Computed values

BaLaFeSnO6 (Pc) / CAM-B3LYP (remark: not the ground state) / atomic volume 13.2 Å3/atom